## Bi2GeO5 [C2/c, No. 15]
r²SCAN results
frequency ω of the strongest infrared-active mode: 352 1/cm
intensity of the strongest infrared line: 744 km/mol
total infrared absorption intensity: 8074 km/mol
maximum polar-mode LO frequency ω_LO: 804 1/cm

## AgAlSe2 [P4_2/m, No. 84]
r2SCAN+rVV10 and r2SCAN results
frequency ω of the strongest infrared-active mode: 318 1/cm
intensity of the strongest infrared line: 451 km/mol
total infrared absorption intensity: 713 km/mol
maximum polar-mode LO frequency ω_LO: 384 1/cm

## Li4(OH)3Cl [P2_1/m, No. 11]
r²SCAN results
frequency ω of the strongest infrared-active mode: 448 1/cm
intensity of the strongest infrared line: 763 km/mol
total infrared absorption intensity: 3695 km/mol
maximum polar-mode LO frequency ω_LO: 3799 1/cm

## MoO3 [P6_3/m, No. 176]
r²SCAN results
frequency ω of the strongest infrared-active mode: 526 1/cm
intensity of the strongest infrared line: 1698 km/mol
total infrared absorption intensity: 3878 km/mol
maximum polar-mode LO frequency ω_LO: 1053 1/cm